Calculated properties

amorphous InGaZnO4 of low density (5.24 g/cm³), O atom (neighbours Ga at 1.87 Å (which has 4 O), In at 2.06 Å (4 O), Zn at 2.14 Å (4 O); 2.46 Å from the defect) at an O vacancy (charge +2; the missing O was bonded to 2 Ga and 1 Zn; nearest metals Zn at 1.7 Å, Ga at 2.6 Å, Ga at 2.8 Å, Ga at 3.6 Å and Ga at 3.7 Å), 1 eV broadening, energy scale calibrated to ZnO's measured peak | r²SCAN with a full core hole (remark: such values missed their lab check; a learned potential made the glass; includes a lasting rearrangement of the glass) | leading-edge position of the O K-edge XAS at σ$_{abs}$ = 0.25 Mb 530.70 eV | O K-edge XAS intensity-weighted average energy (IWAE, 528–548 eV) 538.18 eV | O K-edge XANES peak energy (peak 1 of 3) 531.1 eV | O K-edge NEXAFS peak energy (2nd peak out of 3) 533.7 eV | O K-edge photoabsorption peak location (no. 3 of 3) 543.0 eV